DFT results

Q: What does SevenNet-l3i5+D3(BJ) (machine-learned potential) give for LaGaCO (R-3m) (remark: without LO-TO splitting)?
A: The highest Γ-point phonon frequency is 586 cm^-1.

Q: What does DFT (PBEsol) give for TlScF6 (R-3) (remark: without LO-TO splitting)?
A: The highest Γ-point phonon frequency is 582 cm^-1.

Task: estimate the r2SCAN meta-GGA result for InGaAl4P2As4 (Cm) (remark: without LO-TO splitting).
Answer: highest Γ-point phonon frequency 434 cm^-1

Q: What does HSE06 hybrid DFT give for SrMgPtGe2 (I-4m2) (biaxial ε∥ = +0.75%, (001) plane) (remark: without LO-TO splitting)?
A: The highest Γ-point phonon frequency is 284 cm^-1.

Task: estimate the HSE06 hybrid DFT result for cubic CsHgCl3 (Pm-3m) (remark: without LO-TO splitting).
Answer: highest Γ-point phonon frequency 197 cm^-1

Q: What does HSE06 hybrid DFT give for AcLuS3 (Cmcm) (remark: without LO-TO splitting)?
A: The highest Γ-point phonon frequency is 351 cm^-1.

Q: What does HSE06+D3 give for TeSe2 (C2) (-2% uniaxial strain along [010]) (remark: without LO-TO splitting)?
A: The highest Γ-point phonon frequency is 239 cm^-1.

Q: What does DFT (PBEsol) give for ordered FrTlI1.5Br0.5 (Pm) (ε_[001] = +2%, uniaxial) (remark: without LO-TO splitting)?
A: The highest Γ-point phonon frequency is 74 cm^-1.

Task: estimate the HSE06 hybrid DFT result for magnesium gallium selenide (MgGa2Se4) (Fd-3m) (remark: without LO-TO splitting).
Answer: highest Γ-point phonon frequency 284 cm^-1

Q: What does DFT (PBEsol) give for In4BiSb3 (P-43m) (+2.4% uniaxial strain along [001]) (remark: without LO-TO splitting)?
A: The highest Γ-point phonon frequency is 166 cm^-1.

Q: What does r2SCAN meta-GGA give for Li3Pb (Fm-3m) (at 3 GPa) (remark: without LO-TO splitting)?
A: The highest Γ-point phonon frequency is 376 cm^-1.

Task: estimate the HISS+SOC result for CdCu (P4/mmm) (remark: without LO-TO splitting).
Answer: highest Γ-point phonon frequency 164 cm^-1

Task: estimate the DFT (PBEsol) result for Hf2TaNbGe2 (Immm) (+4.5% shear strain between [001] and [010]) (remark: without LO-TO splitting).
Answer: highest Γ-point phonon frequency 283 cm^-1

Q: What does DFT (PBEsol) give for AgCuAl2Te4 (I-4) (remark: without LO-TO splitting)?
A: The highest Γ-point phonon frequency is 317 cm^-1.

Q: What does DFT (PBEsol) give for rubidium hydrogen sulfide (RbHS) (Cmcm) (biaxial ε∥ = -1%, (001) plane) (remark: without LO-TO splitting)?
A: The highest Γ-point phonon frequency is 2530 cm^-1.

Q: What does CHGNet 0.3.0 (machine-learned potential) give for Sr2Bi2O7 (Imma) (ε_[001] = -1.6%, uniaxial) (remark: without LO-TO splitting)?
A: The highest Γ-point phonon frequency is 576 cm^-1.

Q: What does DFT (PBEsol) give for Hf5Ni (P4/mmm) (remark: without LO-TO splitting)?
A: The highest Γ-point phonon frequency is 147 cm^-1.

Q: What does PET-MAD-S 1.6 (machine-learned potential) give for In4Al3N7 (R3m) (remark: without LO-TO splitting)?
A: The highest Γ-point phonon frequency is 793 cm^-1.

Task: estimate the MACE-MPA-0 (machine-learned potential) result for CuIn (P63/mmc) (+1.5% uniaxial strain along [1-100]) (remark: without LO-TO splitting).
Answer: highest Γ-point phonon frequency 207 cm^-1

Q: What does DFT (PBEsol) give for Sc2N (R-3m) (remark: without LO-TO splitting)?
A: The highest Γ-point phonon frequency is 479 cm^-1.

Q: What does HSE06 hybrid DFT give for ReIn (P6/mmm) (remark: without LO-TO splitting)?
A: The highest Γ-point phonon frequency is 253 cm^-1.

Q: What does r2SCAN meta-GGA give for MoPt2 (Immm) (+1.6% biaxial (100) strain at constant perpendicular cell length) (remark: without LO-TO splitting)?
A: The highest Γ-point phonon frequency is 165 cm^-1.

Q: What does DFT (PBEsol) give for WMoIrCo (Pmmm) (remark: without LO-TO splitting)?
A: The highest Γ-point phonon frequency is 231 cm^-1.

Task: estimate the r2SCAN meta-GGA result for Cd3SnS2Se2 (Cmmm) (lattice fixed to that of Pb3SnS2Se2) (remark: without LO-TO splitting).
Answer: highest Γ-point phonon frequency 153 cm^-1

Q: What does DFT-LDA give for chalcopyrite zinc tin nitride (at 7.5 GPa) (remark: without LO-TO splitting)?
A: The highest Γ-point phonon frequency is 680 cm^-1.

Task: estimate the PET-OMat-S (machine-learned potential) result for NiAlSb (F-43m) (remark: without LO-TO splitting).
Answer: highest Γ-point phonon frequency 227 cm^-1

Task: estimate the BEEF-vdW result for dicalcium pyrophosphate (Ca2P2O7) (C2/m) (remark: without LO-TO splitting).
Answer: highest Γ-point phonon frequency 1051 cm^-1

Q: What does DFT-LDA give for SbAlSe3 (R3m) (remark: without LO-TO splitting)?
A: The highest Γ-point phonon frequency is 328 cm^-1.

Q: What does r2SCAN meta-GGA give for Ca6SnO8 (Fm-3m) (remark: without LO-TO splitting)?
A: The highest Γ-point phonon frequency is 541 cm^-1.

Q: What does r2SCAN meta-GGA give for Ba2LaTaO6 (C2/m) (at 5 GPa) (remark: without LO-TO splitting)?
A: The highest Γ-point phonon frequency is 813 cm^-1.

Task: estimate the PET-MAD-S 1.6 (machine-learned potential) result for ordered ZnS0.75Te0.25 (Amm2) (remark: without LO-TO splitting).
Answer: highest Γ-point phonon frequency 303 cm^-1

Task: estimate the PET-OMat-S (machine-learned potential) result for NaIrTe2 (P63/mmc) (remark: without LO-TO splitting).
Answer: highest Γ-point phonon frequency 174 cm^-1